gas-phase dissociation La(iPr-fmd)2⁻ → La(iPr-fmd) + iPr-fmd⁻, iPr-fmd: N,N'-diisopropylformamidinato by ωB97M-V//ωB97X-D3(BJ) (remark: not checked against measurements; a ground state's spin is unsure) → dissociation energy at 0 K 2.88 eV
decomposition of surface-bound BH2I to surface-bound BH2 and iodine adatom on Cu(111) by RPBE//rev-vdW-DF2 (remark: no saddle, as the path falls straight to the products; a reactant or product has no intact minimum) → energy of the proposed path's top relative to the gas-phase reactant -0.52 eV
tetragonal polymorph of Hf0.5Zr0.5O2 (P42/nmc), clamped to the polar phase's (101) plane at -2% biaxial strain, in its own lowest orientation, one quasi-random Hf16Zr16O64 cell by r2SCAN+rVV10 (remark: not checked against measurements) → mean optical permittivity 4.93
Cu with native oxide, represented by Cu2O(100) bearing 5.6 bridging OH/nm², compared to SiOCH-like methylated a-SiO2 bearing 2.8 Si-CH3/nm² and 1.4 OH/nm², initial uptake of bis(ethylcyclopentadienyl)ruthenium after the inhibitor (dimethylamino)trimethylsilane (100 Pa; a layer with a one-molecule gap in each cell wherever it stays, which leaves SiOCH with none), precursor at 10 Pa by transition-state theory on rev-vdW-DF2//r2SCAN+rVV10 (no better than guessing on published processes) (remark: this method missed its lab check on sticking probabilities; first steps on ideal surfaces, not a film's selectivity; one patch of a glass that a learned potential made; the slab may have a lower form; this approach missed its lab check on selectivity; uptake on SiOCH may be too high; uptake on oxidised Cu is rough) → log10 of the uptake rate on oxidised Cu over that on SiOCH (250 °C) 2.4, log10 of the uptake rate on oxidised Cu over that on SiOCH (350 °C) 1.3
amorphous Si3N4 with 4.3 NH2 and 4.3 NH per nm², Cl atom (bonded to Ta; accepting an H bond from N; one of 5 alike) of intact adsorbed TaCl5, coverage 0.86 per nm² by HSE06 ΔSCF on r2SCAN+rVV10 geometries (remark: its lab check passed, but had no case like this; one small patch, and a learned potential made the glass; the surface is metastable, as it has a lower form; a bond of the surface opens) → core-level Cl 2p3/2 binding energy (from the vacuum level of the adsorbate-free surface, calibrated to one measured line) 202.58 eV
FeI(CO) + I channel of gas-phase FeI2(CO) dissociation by B2GP-PLYP-D3(BJ)//ωB97X-D3(BJ) (remark: not checked against measurements) → bond dissociation energy at 0 K 1.94 eV
amorphous SiO2 film surface with an areal OH density of 4.1/nm², reaction O-H* + Mo(C6H6)2 → O-Mo(C6H6)(C6H6·H)* at a full inhibitor layer of (dimethylamino)trimethylsilane (bound by SiMe3(NMe2) + H* → SiC3H9* + C2H7N; 2.8 per nm²), 1.45 nm² cell, gas at 10 Pa by transition-state theory on rev-vdW-DF2//r2SCAN+rVV10 (remark: not checked against measurements; a spectator ligand has slipped on or left its metal; one patch of a glass that a learned potential made; the slab has a lower form; with estimated vibrations) → Arrhenius activation energy of the reaction from the adsorbed state (250 °C) 3.35 eV, log10 of the rate constant of the reaction from the adsorbed state in s⁻¹ (250 °C) -20.2, log10 of the reverse rate constant in s⁻¹ (250 °C) 3.6
Pca2_1-phase Hf0.5Zr0.5O2(001) slab between two TaN(001) contacts held at the same potential, 8 cation planes thick, ordered alloy, rock-salt TaN strained to fit the film, abrupt single-domain model, polarization counted from cubic fluorite by LDA on r2SCAN+rVV10 geometries (remark: the same calculation in HSE06 missed its lab check; the electrode is strained by up to 6.9%) → electron barrier (interface that the polarization points away from) 1.18 eV, electron barrier (interface that the polarization points toward) 0.90 eV, hole barrier (interface that the polarization points away from) 2.81 eV, hole barrier (interface that the polarization points toward) 3.08 eV
amorphous InGaZnO_x (In/Ga/Zn molar ratio 2/1/1), Ga atom (bonded to 4 O at 1.83 to 1.90 Å) (the lower in coupling of 2 such), defect-free, quenched sample 7 by r2SCAN meta-GGA (remark: such values missed their lab check; a learned potential made the glass) → quadrupole coupling C_Q of ⁷¹Ga 18.5 MHz, field-gradient asymmetry η 0.88
Al2O3 in the amorphous state, reaction Al-O + H2O → Al-OH + H-O of one molecule with one Al-O bond, at one 1.95 Å bond picked as typical, with the attacked Al bonded to 5 O, and the leaving O to 3 Al at angles of 98° and 121° to the bond by rev-vdW-DF2 on r2SCAN+rVV10 geometries (remark: not checked against measurements; a learned potential made the glass; other bonds change too; the search is unsure in glasses with a metal; includes a lasting rearrangement of the glass) → energy of the molecule beside the bond before it reacts (relative to the free gas and the empty glass) 0.15 eV
single C atom adsorbed on clean GaN(10-10) by rev-vdW-DF2 (remark: the same calculation in r2SCAN+rVV10 missed its lab check on barriers; the adatom is metastable, as it's lower once it enters or rearranges the surface) → hopping diffusion barrier in the easiest direction 2.533 eV, hopping diffusion barrier in the second easiest direction 3.113 eV
reduced-density amorphous InGaZnO4 (ρ = 5.53 g cm⁻³), O atom (bonded to 1 Ga and 3 Zn; 2.75 Å from the defect) at interstitial H (charge +1; as a hydroxyl; nearest metals Zn at 2.4 Å, Zn at 2.4 Å, Zn at 2.4 Å, Ga at 2.4 Å and In at 2.7 Å) by r2SCAN meta-GGA (remark: such values missed their lab check; a learned potential made the glass) → quadrupole coupling C_Q of ¹⁷O 2.08 MHz, field-gradient asymmetry η 0.58